Calculated properties

| compound | symmetry | system | functional | remark | result | experiment |
|---|---|---|---|---|---|---|
| InNiF4 | Pbcn | - | PBE+U | - | lattice constant a 5.130 Å; lattice constant b 12.71 Å; lattice constant c 5.295 Å | - |
| Cd4HgS2Te3 | No. 8 | - | GGA-PBE | doubtful: the gap is so narrow that the bands may be crossed or inverted | calculated smallest direct gap 0.114 eV | - |
| RuNi2Pb | No. 225 | - | GGA-PBEsol | - | energy of formation 0.40 eV per atom | - |
| HfTiSe4 | P-4m2 | - | GGA-PBE | - | volume 22.8 Å³ per atom | - |
| ThCd2 | No. 191 | - | GGA-PBEsol | - | energy of formation -0.20 eV per atom | - |
| FeWS3Se | No. 156 | under 1.5 GPa pressure | r²SCAN | - | density of states within about 0.2 eV of the Fermi level 0.408 states/eV per atom; spin polarisation near the Fermi level -65.63 %; largest spin moment on one atom 1.775 μB | - |
| Zn2Ge | Fd-3m | - | GGA-PBE | doubtful: it includes the strain energy of another functional's geometry | energy of formation 0.20 eV per atom | - |
| CaNiF5 | No. 15 | - | PBE+U | - | net moment 0.00 μB per atom | - |
| PtNi3GeSi3 | No. 6 | - | GGA-PBEsol | - | energy of formation -0.54 eV per atom | - |
| fluorite-type Al2Cu | Fm-3m | - | GGA-PBEsol | - | lattice constant a 5.729 Å; density 4.150 g/cm³; mean distance to the nearest neighbour 2.481 Å | Al2Cu (θ, tetragonal, I4/mcm): density 4.34 g/cm³ |
| MoSSe | No. 164 | - | PBE+D3(BJ) | - | calculated smallest direct gap 1.587 eV | - |
| HfZrCN | No. 8 | - | MACE-MPA-0 (machine-learned potential) | - | energy relative to the Pmm2 order 22.74 meV/atom | - |
| Y2Zr2O7 | Fd-3m | -2.4% biaxial strain in the (001) plane, other dimensions held | r²SCAN | - | mean distance to the nearest neighbour 2.106 Å; shortest distance from O to its first shell of neighbours 2.057 Å; longest distance from O to its first shell of neighbours 2.236 Å | - |
| Sn3Si7 | No. 160 | -1.6% (0001) biaxial strain | r²SCAN | - | lowest optical phonon at the zone centre (negative if imaginary) 47.16 cm⁻¹ | - |
| CaLaPd4As4 | No. 12 | - | GGA-PBEsol | - | density 7.977 g/cm³; mean distance to the nearest neighbour 2.652 Å; lattice constant a 11.13 Å; lattice constant b 4.285 Å; lattice constant c 8.554 Å; β of the conventional cell 112.6 ° | - |
| 1T-TiSSe | - | - | optB88-vdW | - | volume 21.1 Å³ per atom | - |